Computed values

Formula & Space group & Theory & Average volume per atom [Å³ per atom] \\
\hline
Mn3Rh4V & Im-3m & DFT (PBEsol) & 13.4 \\